Simulation summary

Crystal & Case & Theory & Remark & Result \\
\hline
reaction HCOOH* → HCO* + OH* on Ru(0001) precovered with 1.9 (EtCp) per nm² & 1.59 nm² cell & harmonic transition-state theory on r²SCAN+rVV10//rev-vdW-DF2 & the same calculation in rev-vdW-DF2 missed its lab check on clean surfaces' barriers & log10 of the forward rate coefficient in s⁻¹ at 200 °C 10.3; log10 of the forward rate coefficient in s⁻¹ at 300 °C 10.6; log10 of the forward rate coefficient in s⁻¹ at 400 °C 10.9 \\
elementary step CH$_{2}$CHCH* + O* → CHCHCH* + OH* on Mo(110) & - & harmonic transition-state theory on r²SCAN+rVV10//rev-vdW-DF2 & the same calculation in rev-vdW-DF2 missed its lab check on barriers & log₁₀(k$_{1}$/s⁻¹), forward step, per site with θ = 1 for each adsorbed reactant, T = 200 °C -0.7; log₁₀(k$_{1}$/s⁻¹), forward step, per site with θ = 1 for each adsorbed reactant, T = 300 °C 1.7; log₁₀(k$_{1}$/s⁻¹), forward step, per site with θ = 1 for each adsorbed reactant, T = 400 °C 3.4; base-10 logarithm of the per-site reverse rate constant in s⁻¹ at 300 °C and unit coverages 6.8 \\
surface reaction Ir(acac)3(ads) → Ir(acac)2(ads) + acac(ads) on Ir(111) at an initial O coverage of 5.0 nm⁻² & 1.61 nm² cell, acac: acetylacetonate & harmonic transition-state theory on optB88-vdW//rev-vdW-DF2 & the same calculation in rev-vdW-DF2 missed its lab check on clean surfaces' barriers; DFT didn't follow the whole path; may be too fast, as any rise to the separated fragments isn't counted & log10 of the forward rate coefficient in s⁻¹ at 200 °C 2.1; log10 of the forward rate coefficient in s⁻¹ at 300 °C 4.2; log10 of the forward rate coefficient in s⁻¹ at 400 °C 5.7 \\
N(CH$_{3}$)$_{2}$* → CH$_{3}$NCH$_{2}$* + H* on Si-terminated C54-TiSi$_{2}$(111) (8.8 preadsorbed Si/nm²) & 1.36 nm² cell & harmonic transition-state theory on RPBE//rev-vdW-DF2 & - & log10 of the forward rate coefficient in s⁻¹ at 200 °C -3.4; log10 of the forward rate coefficient in s⁻¹ at 300 °C -0.7; log10 of the forward rate coefficient in s⁻¹ at 400 °C 1.3; base-10 logarithm of the per-site reverse rate constant in s⁻¹ at 300 °C and unit coverages 6.9 \\
Si$_{3}$H$_{8}$* dissociation to SiH$_{3}$SiHSiH$_{3}$* + H* on Ni-terminated δ-Ni$_{2}$Si(100) (cell axes ordered b < a < c) & - & harmonic transition-state theory on r²SCAN+rVV10//rev-vdW-DF2 & the same calculation in rev-vdW-DF2 missed its lab check on barriers; an adsorbate has partly split; the barrier may be too low, as DFT didn't follow the whole path; it probably has a faster way to split & log10 of the forward rate coefficient in s⁻¹ at 200 °C 8.5; log10 of the forward rate coefficient in s⁻¹ at 300 °C 9.4; log10 of the forward rate coefficient in s⁻¹ at 400 °C 10.1 \\
loss of a C atom from CCHCCHC* to the Rh(111) surface, leaving CHCCHC* + C* & - & harmonic transition-state theory on rev-vdW-DF2 & this method missed its lab check on barriers & log10 of the forward rate coefficient in s⁻¹ at 200 °C 1.5; log10 of the forward rate coefficient in s⁻¹ at 300 °C 3.5; log10 of the forward rate coefficient in s⁻¹ at 400 °C 5.0; base-10 logarithm of the per-site reverse rate constant in s⁻¹ at 300 °C and unit coverages 2.4 \\
conversion of adsorbed Al(C$_{2}$H$_{5}$)$_{3}$ and adsorbed CoCl$_{2}$ into adsorbed Al(C$_{2}$H$_{5}$)$_{3}$Cl and adsorbed CoCl on Al/Co-terminated CoAl(110) & - & harmonic transition-state theory on r²SCAN+rVV10//rev-vdW-DF2 & the same calculation in rev-vdW-DF2 missed its lab check on barriers; the energy of spin polarization is rev-vdW-DF2's; may be too high, as its change with spin is borrowed; only an estimate, as no saddle converged; the slab's lower magnetic state isn't used & log₁₀(k$_{1}$/s⁻¹), forward step, per site with θ = 1 for each adsorbed reactant, T = 200 °C 11.3; log₁₀(k$_{1}$/s⁻¹), forward step, per site with θ = 1 for each adsorbed reactant, T = 300 °C 11.4; log₁₀(k$_{1}$/s⁻¹), forward step, per site with θ = 1 for each adsorbed reactant, T = 400 °C 11.5 \\
the reaction C2H4* → CH2CH* + H* on Al/Ni-terminated NiAl(110) precovered with 6.4 Al(CH3) per nm² & 0.94 nm² cell & harmonic transition-state theory on rev-vdW-DF2 & this method missed its lab check on clean surfaces' barriers; the layer rearranges into a higher form than its reference, and a lower one may exist; only an estimate, as no saddle converged & log10 of the forward rate coefficient in s⁻¹ at 200 °C -3.3; log10 of the forward rate coefficient in s⁻¹ at 300 °C -0.9; log10 of the forward rate coefficient in s⁻¹ at 400 °C 0.8; base-10 logarithm of the per-site reverse rate constant in s⁻¹ at 300 °C and unit coverages 7.1; log₁₀ of the reaction probability per gas-surface collision at 300 °C, without blocking by the layer -13.8 \\
reaction cyclo[CH2CH2CHCHCH]* → CpH* + H* on Al-terminated θ-CuAl2(001) & - & harmonic transition-state theory on rev-vdW-DF2 & this method missed its lab check on barriers & log10 of the forward rate coefficient in s⁻¹ at 200 °C 3.0; log10 of the forward rate coefficient in s⁻¹ at 300 °C 4.8; log10 of the forward rate coefficient in s⁻¹ at 400 °C 6.0; base-10 logarithm of the per-site reverse rate constant in s⁻¹ at 300 °C and unit coverages 6.4 \\
reaction Ti(CH3)(NH3)Cp2* → Ti(CH3)(NH2)Cp2* + H* on N/Ti-terminated TiN(100) & - & harmonic transition-state theory on r²SCAN+rVV10//rev-vdW-DF2 & the same calculation in rev-vdW-DF2 missed its lab check on barriers & log10 of the forward rate coefficient in s⁻¹ at 200 °C 7.2; log10 of the forward rate coefficient in s⁻¹ at 300 °C 8.1; log10 of the forward rate coefficient in s⁻¹ at 400 °C 8.8; base-10 logarithm of the per-site reverse rate constant in s⁻¹ at 300 °C and unit coverages 4.6 \\
SiCl$_{2}$N(CH$_{3}$)$_{2}$* dissociation to N(CH$_{3}$)$_{2}$* and SiCl$_{2}$* on the silicon-terminated hexagonal MoSi$_{2}$(10-11) surface & - & harmonic transition-state theory on rev-vdW-DF2 & this method missed its lab check on barriers; no saddle was found on the path & log10 of the forward rate coefficient in s⁻¹ at 200 °C 9.2; log10 of the forward rate coefficient in s⁻¹ at 300 °C 10.2; log10 of the forward rate coefficient in s⁻¹ at 400 °C 10.8; base-10 logarithm of the per-site reverse rate constant in s⁻¹ at 300 °C and unit coverages 7.6 \\
the reaction RuF5* + AlH2* → RuF4* + AlH2F* on Al-terminated RuAl(100) & - & harmonic transition-state theory on optB88-vdW//rev-vdW-DF2 & the same calculation in rev-vdW-DF2 missed its lab check on barriers & log₁₀(k$_{1}$/s⁻¹), forward step, per site with θ = 1 for each adsorbed reactant, T = 200 °C 4.3; log₁₀(k$_{1}$/s⁻¹), forward step, per site with θ = 1 for each adsorbed reactant, T = 300 °C 5.9; log₁₀(k$_{1}$/s⁻¹), forward step, per site with θ = 1 for each adsorbed reactant, T = 400 °C 7.1; base-10 logarithm of the per-site reverse rate constant in s⁻¹ at 300 °C and unit coverages -13.0 \\
the reaction MoO(NH3)Cl4* → MoO(NH3)Cl3* + Cl* on Mo/N-terminated β-Mo2N(001) & - & harmonic transition-state theory on RPBE//rev-vdW-DF2 & - & log10 of the forward rate coefficient in s⁻¹ at 200 °C 0.0; log10 of the forward rate coefficient in s⁻¹ at 300 °C 2.1; log10 of the forward rate coefficient in s⁻¹ at 400 °C 3.6; base-10 logarithm of the per-site reverse rate constant in s⁻¹ at 300 °C and unit coverages -17.5 \\
NiSi(111) surface reaction SiCl$_{2}$N(C(CH$_{3}$)(NCH(CH$_{3}$)$_{2}$))(CH(CH$_{3}$)$_{2}$) → iPr-amd + SiCl$_{2}$ (Ni/Si termination, all species adsorbed) & iPr-amd: N,N'-diisopropylacetamidinate & harmonic transition-state theory on rev-vdW-DF2 & this method missed its lab check on barriers & log10 of the forward rate coefficient in s⁻¹ at 200 °C 2.6; log10 of the forward rate coefficient in s⁻¹ at 300 °C 4.3; log10 of the forward rate coefficient in s⁻¹ at 400 °C 5.5; base-10 logarithm of the per-site reverse rate constant in s⁻¹ at 300 °C and unit coverages -1.5 \\
CH$_{3}$C(CH)N(a) → CH$_{3}$CN(a) + CH(a) on the tungsten (110) surface & - & harmonic transition-state theory on optB88-vdW//rev-vdW-DF2 & the same calculation in rev-vdW-DF2 missed its lab check on barriers & log10 of the forward rate coefficient in s⁻¹ at 200 °C 6.1; log10 of the forward rate coefficient in s⁻¹ at 300 °C 7.3; log10 of the forward rate coefficient in s⁻¹ at 400 °C 8.2; base-10 logarithm of the per-site reverse rate constant in s⁻¹ at 300 °C and unit coverages -1.2 \\
surface reaction NH* + O* → OH* + N* on the Cu(111) surface & - & harmonic transition-state theory on r²SCAN+rVV10//rev-vdW-DF2 & the same calculation in rev-vdW-DF2 missed its lab check on barriers & log₁₀(k$_{1}$/s⁻¹), forward step, per site with θ = 1 for each adsorbed reactant, T = 200 °C -3.1; log₁₀(k$_{1}$/s⁻¹), forward step, per site with θ = 1 for each adsorbed reactant, T = 300 °C -0.2; log₁₀(k$_{1}$/s⁻¹), forward step, per site with θ = 1 for each adsorbed reactant, T = 400 °C 1.8; base-10 logarithm of the per-site reverse rate constant in s⁻¹ at 300 °C and unit coverages 5.3 \\
SiN(CH$_{3}$)$_{2}$* → N(CH$_{3}$)$_{2}$* + Si* on the (110) face of Mo$_{5}$Si$_{3}$ terminated by Si & - & harmonic transition-state theory on r²SCAN+rVV10//rev-vdW-DF2 & the same calculation in rev-vdW-DF2 missed its lab check on barriers & log10 of the forward rate coefficient in s⁻¹ at 200 °C -0.8; log10 of the forward rate coefficient in s⁻¹ at 300 °C 1.4; log10 of the forward rate coefficient in s⁻¹ at 400 °C 2.9; base-10 logarithm of the per-site reverse rate constant in s⁻¹ at 300 °C and unit coverages 3.2 \\